Simulation summary

Within hybrid DFT (HSE06), Ga8BiAs7 in F-43m is found to have a net spin moment of 0.0 μ_B/atom.
Within DFT (r2SCAN), Ca₂V₃O₈ in #12 (remark: the magnetic order is undecided) is found to have a net spin moment of 0.2 μ_B/atom.
LaAgAl₆ in #123 was studied in DFT (r2SCAN), where its net spin moment equals 0.0 μ_B/atom.
ZnIrF₆ in #148 was studied in DFT (r2SCAN) (remark: the magnetic order is undecided), where its net spin moment equals 0.1 μ_B/atom.
Zn₅SeS₄ in #82 was studied in HSEsol, where its net spin moment equals 0.0 μ_B/atom.
Within r2SCAN+rVV10, anti-Th3P4-type Nd₄Sb₃ (remark: 4f moments left out) is found to have a net spin moment of 0.0 μ_B/atom.
RhSbSe in #198 was studied in r2SCAN+rVV10, where its net spin moment equals 0.0 μ_B/atom.
Within r2SCAN+rVV10, magnesium thioaluminate (MgAl₂S₄) in #166 is found to have a net spin moment of 0.0 μ_B/atom.
Zn2TaN3 in P31m was studied in hybrid DFT (HSE06), where its net spin moment equals 0.0 μ_B/atom.
Ba₂Cu₂ZrSe₅ in #12 was studied in hybrid DFT (HSE06), where its net spin moment equals 0.0 μ_B/atom.
Sr4Pd3Hg in Pmm2 was studied in DFT (r2SCAN), where its net spin moment equals 0.0 μ_B/atom.
Within r2SCAN+rVV10, KTl(CN)4 in I41/a is found to have a net spin moment of 0.0 μ_B/atom.
scandium monobromide (ScBr) in #166 was studied in r2SCAN+rVV10 (remark: the magnetic order is undecided), where its net spin moment equals 0.4 μ_B/atom.
ZrTa5C5 in C2/m was studied in DFT (r2SCAN), where its net spin moment equals 0.0 μ_B/atom.
Within vdW-DF-cx, I-copper tungsten sulfide is found to have a net spin moment of 0.0 μ_B/atom.
Within r2SCAN+rVV10, ScZr₃ in #221 is found to have a net spin moment of 0.0 μ_B/atom.